First-principles data

Formula, Symmetry, Theory, Remark, Energy of mixing from HfTaS2Se2 and HfVS2Se2 in the P2/m structure [meV/atom]
Hf2TaVS4Se4, #12, MS0, doubtful: it includes the strain energy of another functional's geometry, -30.83